Simulation summary

| crystal | space group | case | theory | remark | result | experiment |
|---|---|---|---|---|---|---|
| ordered Ge0.25Si0.75 | #115 | Sb atom occupying a Ge lattice site (Sb(Ge)), an ordered alloy | HSE06 + a hydrogenic model with r2SCAN's band mass | this method missed its lab check | charge-state transition level (+1/0) referenced to the VBM 0.90 eV; charge-state transition level (+1/0) under the CBM 0.03 eV | - |
| HfZrO4 | P21 | Ta on Hf's site, an ordered alloy | G0W0 from r2SCAN + r2SCAN relaxation energies | spin-orbit coupling matters here, and is left out; less sure for a partly filled d or f shell; a charge may not be stable; the host's gap may be too narrow; not converged with the cell's size; not checked against measurements | charge-state transition level (−2/−3) referenced to the VBM 5.13 eV | - |
| monoclinic HfO2 | P21/c | Mg on Hf's site next to interstitial Cu, in its lowest form at each charge | HSE06 hybrid DFT | not checked against measurements | charge-state transition level (+1/0) referenced to the VBM 1.13 eV; pressure coefficient of ε(+1/0) − EV 0 meV/GPa; ∂(E_CBM − ε(+1/0))/∂P 0 meV/GPa | - |
| cubic indium monophosphide | #216 | Li interstitial (Li(i)) | HSE06 + a hydrogenic model with r2SCAN's band mass | a lower state may be missing; this method missed its lab check | charge-state transition level (+1/0) referenced to the VBM 1.42 eV; charge-state transition level (+1/0) under the CBM 0.00 eV | - |
| W_Si defect in a free-standing WSi2N4 monolayer | - | - | r2SCAN+rVV10 with spin–orbit coupling | an unsure charge correction; such values missed their lab check | charge-state transition level (−1/−2) referenced to the VBM 2.81 eV; charge-state transition level (−1/−2) under the CBM -0.58 eV; ε(-1/-2) − E_vac -2.41 eV | - |
| beta-trisilicon tetranitride | - | As interstitial (As(i)) | HSE06 hybrid DFT | a lower state may be missing; the host's gap may be too narrow; this method missed its lab check | charge-state transition level (+2/+1) referenced to the VBM 1.68 eV; charge-state transition level (+2/+1) under the CBM 4.09 eV; charge-state transition level (+1/0) referenced to the VBM 2.84 eV; charge-state transition level (+1/0) under the CBM 2.92 eV; charge-state transition level (0/−1) referenced to the VBM 3.20 eV; charge-state transition level (0/−1) under the CBM 2.57 eV | - |
| Zn substitutional at the Sn site of freestanding single-layer 1T-SnSe2 | - | - | HSE06 hybrid DFT | a shallow level, mostly set by the cell's size; depends on the cell's size; the same atoms are lower as another defect; such values missed their lab check | charge-state transition level (+2/+1) referenced to the VBM 0.61 eV; charge-state transition level (+2/+1) under the CBM 0.91 eV; ε(+2/+1) − E_vac -5.97 eV | - |
| t-zirconium(IV) oxide | - | Sb atom occupying a Zr lattice site (Sb(Zr)) | HSE06 hybrid DFT | the host's gap may be too narrow; this method missed its lab check | charge-state transition level (+1/−1) referenced to the VBM 3.62 eV; charge-state transition level (+1/−1) under the CBM 2.12 eV | - |
| rutile tin(IV) oxide | - | vacancy–vacancy complex (V(O)–V(Sn)), in its lowest form at each charge | r2SCAN meta-GGA | not checked against measurements | charge-state transition level (−1/−2) referenced to the VBM 1.04 eV; pressure coefficient of ε(-1/-2) − EV 7 meV/GPa; ∂(E_CBM − ε(-1/-2))/∂P 47 meV/GPa | - |
| sinoite (disilicon dinitride oxide) | - | Ag atom occupying a Si lattice site (Ag(Si)) | G0W0 from r2SCAN + r2SCAN relaxation energies | less sure for a partly filled d or f shell; an unsure finite-size correction; the host's gap may be too narrow; not converged with the cell's size; not checked against measurements | charge-state transition level (−2/−3) referenced to the VBM 4.93 eV | - |
| iron atom replacing tungsten in a free-standing 2H-WS2 monolayer | - | - | dielectric-dependent range-separated hybrid r2SCAN | such values missed their lab check | charge-state transition level (+1/0) referenced to the VBM 0.56 eV; charge-state transition level (+1/0) under the CBM 2.37 eV; ε(+1/0) − E_vac -5.88 eV; charge-state transition level (0/−1) referenced to the VBM 1.78 eV; charge-state transition level (0/−1) under the CBM 1.15 eV; ε(0/-1) − E_vac -4.65 eV | - |
| diamond cubic elemental silicon | #227 | Sc interstitial (Sc(i)), in its lowest form at each charge | DD-r2SCAN | the spin is unsure | charge-state transition level (+2/+1) referenced to the VBM 0.47 eV; pressure coefficient of ε(+2/+1) − EV -14 meV/GPa; ∂(E_CBM − ε(+2/+1))/∂P -3 meV/GPa | Si (Fd-3m): defect level below the conduction band = 0.5 eV (for Sc, double donor, interstitial) |
| phosphorus substituting for sulfur in a free-standing 2H Janus MoSSe single layer | - | - | HSE06 hybrid DFT | such values missed their lab check | charge-state transition level (+1/0) referenced to the VBM -0.21 eV; charge-state transition level (+1/0) under the CBM 2.32 eV; ε(+1/0) − E_vac -6.28 eV; charge-state transition level (0/−1) referenced to the VBM 0.87 eV; charge-state transition level (0/−1) under the CBM 1.23 eV; ε(0/-1) − E_vac -5.20 eV | - |
| B3 aluminum monophosphide | - | As interstitial (As(i)) | DD-RSH-CAM | a lower state may be missing; a charge may not be stable; this method missed its lab check | charge-state transition level (+1/0) referenced to the VBM 1.45 eV; charge-state transition level (+1/0) under the CBM 1.04 eV; charge-state transition level (0/−1) referenced to the VBM 1.53 eV; charge-state transition level (0/−1) under the CBM 0.96 eV | - |
| CH on S's site in free-standing monolayer 1T-HfS2 | - | - | r2SCAN+rVV10 with spin–orbit coupling | one charge is never the lowest in HSE06 (negative U); such values missed their lab check | charge-state transition level (+1/0) referenced to the VBM 0.49 eV; charge-state transition level (+1/0) under the CBM 1.08 eV; ε(+1/0) − E_vac -6.15 eV | - |
| bixbyite diindium trioxide | #206 | Fe atom occupying an In lattice site (Fe(In)), on the In site with 6 O neighbours at a mean 2.19 Å, net spin 4 μB at charge +1 and 5 μB at charge 0 | r2SCAN meta-GGA | this method missed its lab check | charge-state transition level (+1/0) referenced to the VBM 0.68 eV; charge-state transition level (+1/0) under the CBM 0.99 eV | - |
| wurtzite AlN | P63mc | Zr on Al's site | DD-RSH-CAM | less sure for a partly filled d or f shell; this method missed its lab check | charge-state transition level (+1/0) referenced to the VBM 5.20 eV; charge-state transition level (+1/0) under the CBM 1.20 eV; charge-state transition level (0/−1) referenced to the VBM 5.85 eV; charge-state transition level (0/−1) under the CBM 0.55 eV | - |
| bixbyite yttrium sesquioxide | - | Ir atom occupying an Y lattice site (Ir(Y)), on the 8a site with 6 O neighbours at a mean 2.28 Å | DD-RSH-CAM | spin-orbit coupling matters here, and is left out; less sure for a partly filled d or f shell; the host's gap may be too wide | charge-state transition level (0/−1) referenced to the VBM 5.39 eV; charge-state transition level (0/−1) under the CBM 1.70 eV; charge-state transition level (−1/−2) referenced to the VBM 5.94 eV; charge-state transition level (−1/−2) under the CBM 1.14 eV | - |
| rhombohedral Bi2Te3 | R-3m | interstitial Al | DD-RSH-CAM + a hydrogenic model with r2SCAN's band mass | a lower state may be missing; spin-orbit coupling matters here, and is left out; this method missed its lab check | charge-state transition level (+1/0) referenced to the VBM 0.70 eV; charge-state transition level (+1/0) under the CBM 0.00 eV | - |
| S on Mo's site in free-standing monolayer MoS2 (2H) under 2% biaxial tension | - | - | rev-vdW-DF2 | such values missed their lab check | charge-state transition level (+1/0) referenced to the VBM -0.23 eV; charge-state transition level (+1/0) under the CBM 1.54 eV; ε(+1/0) − E_vac -6.29 eV; charge-state transition level (0/−1) referenced to the VBM 1.23 eV; charge-state transition level (0/−1) under the CBM 0.08 eV; ε(0/-1) − E_vac -4.83 eV | - |
| indium gallium zinc oxide | #10 | Re atom occupying a Ga lattice site (Re(Ga)), with its cations ordered, in its lowest form at each charge | DD-r2SCAN | not checked against measurements | charge-state transition level (+3/+2) referenced to the VBM 1.43 eV; pressure coefficient of ε(+3/+2) − EV -29 meV/GPa; ∂(E_CBM − ε(+3/+2))/∂P 52 meV/GPa | - |
| 4H-SiC | P63mc | Au on C's site, on the 2b site with 4 Si neighbours at a mean 1.88 Å | r2SCAN with HSE06 band edges | spin-orbit coupling matters here, and is left out; less sure for a partly filled d or f shell; an unsure finite-size correction; the host's gap may be too narrow | charge-state transition level (+3/+2) referenced to the VBM 1.19 eV; charge-state transition level (+3/+2) under the CBM 1.95 eV | - |
| Pt on Mo's site in free-standing monolayer 2H-MoSe2 | - | - | HSE06 hybrid DFT | such values missed their lab check | charge-state transition level (0/−1) referenced to the VBM 1.34 eV; charge-state transition level (0/−1) under the CBM 0.64 eV; ε(0/-1) − E_vac -4.38 eV | - |
| substitutional Cr on the W site next to Se vacancy in freestanding 2H-WSe2 monolayer | - | - | dielectric-dependent range-separated hybrid r2SCAN | such values missed their lab check | charge-state transition level (−1/−2) referenced to the VBM 2.70 eV; charge-state transition level (−1/−2) under the CBM -0.12 eV; ε(-1/-2) − E_vac -3.07 eV | - |